atomic N adsorbed on chlorinated monoclinic HfO2(-111), with 2.3 terminal Cl and 6.9 bridging Cl per nm², coverage 0.76 per nm², reacted: NCl (with Cl from the surface, on Hf) by HSE06-D3//r2SCAN+rVV10 (remark: not checked against measurements; other products may be lower) → reactive adsorption energy from the gas (negative if exothermic) -1.71 eV
reaction Rh(hfac)* → Rh* + hfac* on Rh(111), hfac: hexafluoroacetylacetonate by RPBE//rev-vdW-DF2 → forward barrier Ea,fwd, referenced to the adsorbed reactant 0.54 eV
the reaction cyclo[CH2CH2CH2CH2CH2CH]* → cyclo[CH2CH2CH2CH2CHCH]* + H* on W(110) by harmonic transition-state theory on RPBE//rev-vdW-DF2 → 200 °C forward rate constant, log10(k/s⁻¹) 9.4, 300 °C forward rate constant, log10(k/s⁻¹) 10.0, 400 °C forward rate constant, log10(k/s⁻¹) 10.4, log10 of the reverse rate constant in s⁻¹ at 300 °C, per site at unit coverages 4.0
ion-pair production in the gas phase (e + PCl4 → PCl3⁺ + Cl⁻ + e) by B2GP-PLYP-D3(BJ)//ωB97X-D3(BJ) (remark: not checked against measurements) → thermochemical threshold Eth(0 K) 7.09 eV
the aqueous equilibrium [SnF2(H2O)] ⇌ [SnF2(OH)]⁻ + H⁺ by ωB97M-V/C-PCM//B3LYP-D4 with no outer waters and a literature proton hydration energy (remark: the same calculation in ωB97M-V/SMD missed its lab check) → −log₁₀ Ka (T = 25 °C) 2.5
S(O)2(OH)(OOH) + SiH2(SiH3)2 → H2SO4 + SiH(OH)(SiH3)2 (in water), 1 molar in pure water, molecules treated as undissociated, explicit solvent omitted by DLPNO-CCSD(T)/CBS//B3LYP-D4 plus ωB97M-V/SMD solvation (remark: checked against only a few measurements) → ΔG of reaction (25 °C) -429.4 kJ/mol
α-quartz SiO2 (P3221), N on O's site next to interstitial F, charge 0, C1 symmetry, atom: the defect's F, with 1 N, 7 O and 4 Si as neighbours by r2SCAN → on-site force constant along the stiffest axis (all other atoms fixed) 32.5 eV/Å², middle eigenvalue of the on-site force-constant matrix with all other atoms held fixed 4.12 eV/Å², self-force constant along the softest principal axis with the rest of the lattice frozen 1.91 eV/Å²
monoclinic β-Ga2O3 (C2/m) with 4.17% of the Ga atoms replaced by Ce (1.6×10²¹ cm⁻³), periodically repeated neutral dopants, site with 6 O neighbors and point symmetry m, r2SCAN lattice constants of the pristine host, no SOC by TASK on r2SCAN geometries (remark: not checked against measurements; dopant states pin the Fermi level, so the carrier count is an estimate) → total magnetization per dopant atom 0.83 μB, local magnetic moment of Ce 0.80 μB, magnetic moment on the atoms neighboring Ce -0.04 μB